First-principles data

Compound & Case & Theory & Remark & Result \\
\hline
monoclinic gallia & defect pair of a Ca substitutional on Ga and an O vacancy ($\mathrm{Ca_{Ga}}$–$\mathrm{V_{O}}$), charge 0, spin 1/2, on the O site with 3 Ga at a mean 1.91 Å and the Ga site with 6 O at a mean 2.00 Å, about C1 symmetry, nucleus: O with 3 Ga at 1.85 to 1.97 Å, 1.85 Å from the atom with the most spin & HSE06 hybrid DFT & this charge is never the stable one & isotropic ¹⁷O HFCC -59.8 MHz; uniaxial hyperfine constant b of the oxygen-17 nucleus (A∥ = a + 2b) -11.2 MHz; ¹⁷O NQCC 6.56 MHz; η$_{EFG}$ 0.11; spin density integrated over the atom's Voronoi cell 0.070 electrons; s contribution to the site's PAW-sphere spin magnetisation 0.007 electrons \\
threefold-coordinated Si atom with one dangling bond and three O neighbours, near the interface between SiO$_2$ and Si(110) & 4.3 Å into the amorphous SiO2 from interface 2, total charge 0, reaction: Si• + H2O → Si-OH + H & HSE06 hybrid DFT & one path at one site in one model; an end point may not be fully relaxed; not checked against measurements & ΔE$_{FS}$ vs. DB⁰ + H$_2$O(g) -0.33 eV \\